B3LYP-D4/C-PCM predicts that the third transition state in the aqueous cleavage of the Si-Si bond of Si(OH)3-Si(OH)3 (a cluster model of silicon) by F⁻ (3 further explicit waters, etchant at 1 mol/L, associative path; at this point: H transfer) has a Si–Si distance to the leaving group of 3.851 Å and an abs(ν_imag) of 794 cm^-1.
r2SCAN+rVV10 gives the SnS-type monolayer PbSnSe2 with Sn and Se in the upper half and Pb and Se in the lower half (whole-layer polarization reversal at constant lattice, s the path length counting all atoms) (remark: not checked against measurements) an energy at reaction coordinate s = 0.52 Å with respect to the initial structure of 5.2 meV per 4-atom cell, an energy at reaction coordinate s = 0.58 Å with respect to the initial structure of 1.5 meV per 4-atom cell and an energy at reaction coordinate s = 0.63 Å with respect to the initial structure of 0.0 meV per 4-atom cell.
transition-state theory on HSE06-D3(BJ)//r2SCAN+rVV10 predicts that the etch step (*O)3SiF + HF(g) → (*O)2SiF2 + *OH (HF breaking the Si-O back bond, with a neighbouring group of the surface as the proton's relay) on α-cristobalite SiO2(101) with 4.9 NH2 per 100 Å² (in-plane cell area of 1.63 nm²) (remark: r2SCAN+rVV10 missed its lab check on barriers; the surface is metastable, as it has a lower form) has a log₁₀ of the barrier-crossing rate (s⁻¹ per free site) from the gas phase at 25 °C and 1 Torr of -8.1, a log₁₀ of the barrier-crossing rate (s⁻¹ per free site) from the gas phase at 250 °C and 1 Torr of -3.7, a log₁₀ of the barrier-crossing rate (s⁻¹ per free site) from the gas phase at 600 °C and 1 Torr of -1.3, a log₁₀ of the surface reaction rate constant k (s⁻¹) from the adsorbed state at 25 °C of -7.9, a log₁₀ of the surface reaction rate constant k (s⁻¹) from the adsorbed state at 250 °C of 0.7 and a log₁₀ of the surface reaction rate constant k (s⁻¹) from the adsorbed state at 600 °C of 5.3.
harmonic transition-state theory on RPBE//rev-vdW-DF2 gives Si2H6(ads) → SiH3SiH2(ads) + H(ads) on TaSi2(10-12) (Si termination, I precoverage 6.5 nm⁻²) (A = 1.53 nm²) (remark: the surface itself rearranges; an adsorbed state may be short-lived; the layer rearranges into a higher form than its reference, and a lower one may exist; the search may have missed a lower arrangement of the layer; the reactant is unbound in this method, so this means little) a log10 kf(200 °C) in s⁻¹ of -10.2, a log10 kf(300 °C) in s⁻¹ of -6.6 and a log10 kf(400 °C) in s⁻¹ of -4.1.
ωB97M-V//ωB97X-D3(BJ) gives the gas-phase dissociative ionization e⁻ + TeMe(OtBu) → TeMe⁺ + OtBu + 2 e⁻ (remark: not checked against measurements) a 0 K thermochemical threshold energy of 10.52 eV.
r2SCAN predicts that an In atom (with a share of the trapped electrons; neighbours O at 2.08, 2.12, 2.47 and 2.56 Å; nearest metal Zn at 2.54 Å; 1.86 Å from the defect) at an O vacancy holding one H (charge -1; as H on metal; the missing O was bonded to 1 In and 2 Zn; nearest metals Zn at 1.7 Å, In at 1.9 Å, Zn at 2.0 Å, Zn at 3.1 Å and Zn at 3.4 Å) in non-crystalline In-Zn oxide of metal composition In:Zn = 1:1 (remark: not checked against measurements; a learned potential made the glass; it may ionize in a larger cell; metals trap two of the electrons, and in HSE06 such forms are almost never as stable as charge +1; without the cell's charged background, about 0.2 eV higher per unit of positive charge; with the core hole its sign may differ) has an In 1s binding energy shift in the initial-state approximation, relative to the In mean in the pristine film of -0.30 eV and an In 1s binding energy shift in the initial-state approximation, relative to the same atom without the defect of -0.19 eV.
PBEsol gives interfacial diffusion of O at the Cu(111)/β-Si3N4(0001) coincidence interface (surface cell ratio 9:1, misorientation 0°, ε1 = -0.3% and ε2 = -0.3% in Si3N4) (remark: the same calculation in r2SCAN missed its lab check; an idealized interface) an energy of O in the substitutional position above its ground-state configuration there of 0.22 eV and a relative stability of the O interstitial (energy above the lowest-energy O state there) of 0.00 eV.
TASK on r2SCAN geometries predicts that heavily Ta-doped ZnO (P6₃mc) at a doping level of 5.9×10²⁰ cm⁻³ (1.39% of Zn replaced) (periodically repeated neutral impurity with 3m point symmetry, at the pure host's r2SCAN lattice constants, SOC not included) (remark: not checked against measurements; another form is close in energy, and other methods may prefer it) has a rigid-band EF − E_CBM of the pure host at equal electron concentration of 0.789 eV and a g(EF) of the undoped host in the rigid-band model at equal electron concentration of 1.4e+21 per eV per cm³.
transition-state theory with Eckart tunneling on ωB97M-V//ωB97X-D3(BJ) predicts that the gas-phase protolysis Si(CH3)3(N(CH3)2) + CH3C(O)OH → Si(CH3)3(OC(CH3)(O)) + HN(CH3)2 (remark: this method missed its lab check on rates; overstated, as the saddle lies below the reactants) has a log10(k∞/cm³ molecule⁻¹ s⁻¹) at 100 °C of -18.2, a log10(k∞/cm³ molecule⁻¹ s⁻¹) at 200 °C of -17.8, a log10(k∞/cm³ molecule⁻¹ s⁻¹) at 300 °C of -17.5 and a log10(k∞/cm³ molecule⁻¹ s⁻¹) at 400 °C of -17.3.
LC-ωPBE-D3(BJ)/SMD//B3LYP-D4 gives the breaking of the Y-O bond in a cluster model of Y2O3, Y(OH)2(H2O)-OY(OH)2(H2O), on reaction with H3PO4 in the aqueous phase (3 additional explicit water molecules, 1 M etchant, pathway in which the metal first binds the incoming group) (remark: this method missed its lab check; includes the metal's uptake of water; the metal may hold too few waters; forms with a further bridge, which can be much lower, were left out) a ΔGRC relative to isolated reactants (T = 25 °C) of -138.1 kJ mol⁻¹, a ΔG(INT1) at 25 °C relative to separated reactants (scissile bond intact, incoming non-water ligand coordinated to the metal) of -168.2 kJ mol⁻¹ and a relative Gibbs energy of the post-reaction complex (25 °C, separated reactants as zero) of -149.5 kJ mol⁻¹.
r2SCAN gives GeTe in R3m (polar rhombohedral structure, in shear on (10-11) along [-12-10], other stresses relaxed) a strain along the plane normal under 5.7% shear of -0.3 %.
G₀W₀@r2SCAN + r2SCAN relaxation energies predicts that P on Al's site in Al8SbAs7 in F-43m (an ordered alloy, on the 16e site with 3 As + 1 Sb neighbours at a mean 2.49 Å) (remark: not converged with the cell's size; not checked against measurements) has a (2+/1+) level relative to the valence band maximum of 0.79 eV and a (1+/0) level relative to the valence band maximum of 1.16 eV.